Calculated properties

1. In1 S1 [P-6m2, No. 187], biaxially strained by +1.5% in the (0001) plane: DFT-LDA lowest optical phonon frequency at Γ (imaginary shown as negative) 25.31 cm-1
2. Cd1 Mg1 O4 Zn2 [R3m, No. 160]: MACE-MPA-0+D3(BJ) (machine-learned potential) lowest optical phonon frequency at Γ (imaginary shown as negative) 43.11 cm-1
3. Ge3 Si5 [Cmm2, No. 35], under an applied pressure of 2 GPa: GFN1-xTB (tight binding) lowest optical phonon frequency at Γ (imaginary shown as negative) 66.17 cm-1
4. Ge1 Si1 Sn2 [P2₁/m, No. 11]: DFT (PBEsol) lowest optical phonon frequency at Γ (imaginary shown as negative) 42.47 cm-1
5. wurtzite GaP: PET-MAD-S 1.6 (machine-learned potential) lowest optical phonon frequency at Γ (imaginary shown as negative) 81.14 cm-1
6. ZrSe2 [P-3m1], +2% uniaxial strain along [1-100]: DFT-LDA lowest optical phonon frequency at Γ (imaginary shown as negative) 106.5 cm-1
7. As1 F4 Na1 [R-3m, No. 166]: PET-MAD-S 1.6+D3(BJ) (machine-learned potential) lowest optical phonon frequency at Γ (imaginary shown as negative) -249.7 cm-1
8. O8 Ta1 V1 W2 [Cmm2, No. 35]: SevenNet-0 (machine-learned potential) (remark: doubtful: it relaxed to a cell whose proportions differ from the given one's by over 8%) lowest optical phonon frequency at Γ (imaginary shown as negative) 83.57 cm-1
9. ε-FeSi, biaxially strained by +1.6% in the (001) plane: DFT (PBEsol) lowest optical phonon frequency at Γ (imaginary shown as negative) 202.8 cm-1
10. Co1 Cu2 Pt2 Rh1 [Pmm2, No. 25]: PET-OMat-S (machine-learned potential) lowest optical phonon frequency at Γ (imaginary shown as negative) 61.21 cm-1
11. O4 Pb1 Sn3, two-dimensional (2D) nanosheet: PET-MAD-S 1.6 (machine-learned potential) lowest optical phonon frequency at Γ (imaginary shown as negative) 64.13 cm-1
12. Mo1 N2 W1 [P-3m1, No. 164]: PET-OMat-S (machine-learned potential) lowest optical phonon frequency at Γ (imaginary shown as negative) 130.5 cm-1
13. wurtzite AlAs [P6₃mc, No. 186]: CHGNet 0.3.0 (machine-learned potential) lowest optical phonon frequency at Γ (imaginary shown as negative) 53.01 cm-1
14. LiBiO3 [R-3]: DFT (PBE) lowest optical phonon frequency at Γ (imaginary shown as negative) 82.41 cm-1
15. Hf1 O4 V1 [Pc, No. 7]: PET-OMat-S (machine-learned potential) lowest optical phonon frequency at Γ (imaginary shown as negative) 121.2 cm-1
16. Ba3 Cu3 Ge2 Si1 [R32, No. 155]: SevenNet-0 (machine-learned potential) lowest optical phonon frequency at Γ (imaginary shown as negative) 61.17 cm-1
17. Pt1 Si1 Ti1 [F-43m, No. 216]: optB88-vdW lowest optical phonon frequency at Γ (imaginary shown as negative) 246.7 cm-1
18. C1 Ge5 Pb4 [R3m, No. 160]: PET-MAD-S 1.6 (machine-learned potential) lowest optical phonon frequency at Γ (imaginary shown as negative) 17.01 cm-1
19. Ge3 N8 Si3 [R3, No. 146]: PET-OMAD-S (machine-learned potential) lowest optical phonon frequency at Γ (imaginary shown as negative) 167.3 cm-1
20. Ge1 Se4 Sn1 [I-4, No. 82], biaxially strained by +1.5% in the (001) plane: DFT (PBE) lowest optical phonon frequency at Γ (imaginary shown as negative) 40.97 cm-1, relative permittivity ε_r (electronic contribution, averaged over directions) 6.829, static refractive index n(0) averaged over directions 2.613
21. GeSiO4 [Cmmm], +4.5% shear strain between [001] and [010]: r2SCAN meta-GGA lowest optical phonon frequency at Γ (imaginary shown as negative) 193.5 cm-1, relative permittivity ε_r (electronic contribution, averaged over directions) 3.614, static refractive index n(0) averaged over directions 1.901
22. Hf2 Mg1 O5 [Cmcm, No. 63]: DFT (PBEsol) lowest optical phonon frequency at Γ (imaginary shown as negative) 66.36 cm-1, relative permittivity ε_r (electronic contribution, averaged over directions) 3.778, static refractive index n(0) averaged over directions 1.944
23. Ag1 Ga1 In1 Pt1 [F-43m, No. 216]: MACE-MPA-0 (machine-learned potential) lowest optical phonon frequency at Γ (imaginary shown as negative) 31.64 cm-1
24. Ge1 O4 Ti1 [Pmn2₁, No. 31], at the lattice parameters of SnGeO₄: DFT (PBE) lowest optical phonon frequency at Γ (imaginary shown as negative) -90.17 cm-1, relative permittivity ε_r (electronic contribution, averaged over directions) 6.214, static refractive index n(0) averaged over directions 2.493